Within PET-OMat-S (machine-learned potential), the (100) surface of PtRu2GaAl2 [Cmmm] (10.6 Å film) is found to have a surface energy σ of 1.8 J/m².

The (001) surface of Ca2CuO3 [Immm] (12.0 Å film) was studied in DFT-PBEsol, where its surface energy σ equals 0.9 J/m².

Within DFT-PBEsol, corundum-type indium sesquioxide(0001) [R-3c, No. 167] (4.8 Å thick film) is found to have a surface energy σ of 1.3 J/m².

The (101) surface of W2B (tungsten hemiboride) [I4/mcm, No. 140] (3.6 Å thick film) was studied in DFT-PBE, where its surface energy σ equals 3.2 J/m².

The (010) surface of IrPtSi2 [P21/m] (8.9 Å film) was studied in DFT-PBE, where its surface energy σ equals 1.9 J/m².

Within SevenNet-0 (machine-learned potential), Ga3Al2AsSb4(010) [Cm, No. 8] (4.3 Å thick film) is found to have a surface energy σ of 0.3 J/m².

Within DFT-PBEsol, the (010) surface of TaNbP2 [Pc] (4.7 Å film) is found to have a surface energy σ of 2.3 J/m².

PtPd2Hg(010) [C2/m, No. 12] (7.3 Å thick film) was studied in vdW-DF-C09 (remark: doubtful: it includes the strain energy of another functional's geometry), where its surface energy σ equals 2.0 J/m².

Ta3CN2(010) [Imm2, No. 44] (13.5 Å thick film) was studied in PET-OMAD-S (machine-learned potential), where its surface energy σ equals 3.5 J/m².

Within PET-OMat-S (machine-learned potential), ZrVSi2(100) [Pmn21, No. 31] (7.3 Å thick film) is found to have a surface energy σ of 1.8 J/m².

Within DFT-PBE, the (001) surface of BaSi [Cmcm] (10.2 Å film) (remark: doubtful: it includes the strain energy of another functional's geometry) is found to have a surface energy σ of 0.5 J/m².

Within DFT (LDA), cubic zinc(II) sulfide(110) (7.7 Å thick film) (remark: doubtful: it includes the strain energy of another functional's geometry) is found to have a surface energy σ of 0.6 J/m².

The (10-11) surface of Rb2CO3 [P63/mcm] (6.1 Å film) was studied in MS2 (remark: doubtful: it includes the strain energy of another functional's geometry), where its surface energy σ equals 0.2 J/m².

The (110) surface of MgO [Fm-3m] (7.4 Å film) was studied in DFT-PBE (remark: doubtful: it includes the strain energy of another functional's geometry), where its surface energy σ equals 2.2 J/m². In experiments on MgO (Fm-3m), the mean surface energy is 1.2 J/m² (approximate experimental value).

The (100) surface of NbNi3 [Pmmn] (6.3 Å film) was studied in PET-OMat-S (machine-learned potential), where its surface energy σ equals 2.2 J/m².

In5P3As2(100) [Imm2, No. 44] (4.3 Å thick film) was studied in DFT-PBE, where its surface energy σ equals 0.4 J/m².

The (0001) surface of hcp Sc [P63/mmc] (7.6 Å film) was studied in DFT-PBEsol, where its surface energy σ equals 1.4 J/m².

Si2CGe(11-20) [P63mc, No. 186] (3.4 Å thick film) was studied in optB88-vdW, where its surface energy σ equals 0.4 J/m².

VCo2Sn(110) [Fm-3m, No. 225] (8.4 Å thick film) was studied in DFT-PBEsol, where its surface energy σ equals 1.6 J/m².

The (110) surface of AgInTe2 (silver indium ditelluride) [I-42d, No. 122] (6.8 Å thick film) was studied in SevenNet-0 (machine-learned potential), where its surface energy σ equals 0.2 J/m².

Within PET-OMat-S (machine-learned potential), the (100) surface of Pt2Si (diplatinum silicide) [I4/mmm, No. 139] (6.0 Å thick film) is found to have a surface energy σ of 1.5 J/m².

Si3C(11-20) [P3m1, No. 156] (3.4 Å thick film) was studied in r2SCAN+D4 (remark: doubtful: it includes the strain energy of another functional's geometry), where its surface energy σ equals 0.7 J/m².

PtCuSn2(11-20) [P-3m1, No. 164] (6.2 Å thick film) was studied in DFT-PBE (remark: doubtful: it includes the strain energy of another functional's geometry), where its surface energy σ equals 1.1 J/m².

Within DFT-PBE, K2ClBr(11-20) [R-3m, No. 166] (4.5 Å thick film) (remark: doubtful: it includes the strain energy of another functional's geometry) is found to have a surface energy σ of 0.2 J/m².

The (0001) surface of α-quartz SiO2 [P3221] (12.7 Å film) was studied in r2SCAN+D3(BJ) (remark: doubtful: it includes the strain energy of another functional's geometry), where its surface energy σ equals 2.7 J/m². Measurements on SiO2 (quartz, P3121) find a mean surface energy of 0.78 J/m² (powder).

Within SevenNet-l3i5 (machine-learned potential), Hf3CN2(001) [Immm, No. 71] (4.8 Å thick film) is found to have a surface energy σ of 2.2 J/m².

Ga5As4Sb(010) [Cm, No. 8] (6.1 Å thick film) was studied in DFT-PBEsol, where its surface energy σ equals 0.7 J/m².

Within PET-OMAD-S (machine-learned potential), In3NP2(11-20) [P3m1, No. 156] (7.9 Å thick film) is found to have a surface energy σ of 0.6 J/m².

RbBSe3(010) [P21/c, No. 14] (18.4 Å thick film) was studied in revPBE+D3(BJ) (remark: doubtful: it includes the strain energy of another functional's geometry), where its surface energy σ equals 0.3 J/m².

Within DFT-PBE, CdHgSSe(11-20) [P3m1, No. 156] (4.3 Å thick film) is found to have a surface energy σ of 0.1 J/m².

The (111) surface of Al (aluminium) [Fm-3m, No. 225] (6.9 Å thick film) was studied in rSCAN, where its surface energy σ equals 0.8 J/m². In the lab, Al (Fm-3m) shows a mean surface energy of 1.14 J/m² (at 23-32% of melting temperature, possibly oxidized surface, void annealing).

CoRh(110) [P4/mmm, No. 123] (5.6 Å thick film) was studied in DFT-PBE, where its surface energy σ equals 2.4 J/m².